DFT results

MACE-MPA-0 (machine-learned potential) predicts that Nb6MoPd in No. 65 has a Hill-averaged shear modulus GH of 50.68 GPa, a Young's modulus (Voigt–Reuss–Hill average) of 139.9 GPa, a Poisson's ratio from the Hill-averaged bulk and shear moduli of 0.381, a polycrystalline longitudinal sound velocity of 5.394 km/s, a transverse acoustic velocity vT in polycrystalline form of 2.369 km/s and a θD from elastic constants of 306.9 K.
rev-vdW-DF2 predicts that MoSnS2Te2 in No. 164 (remark: doubtful) has a density of states N(E) averaged over approximately EF ± 0.2 eV of 0.621 states/eV per atom.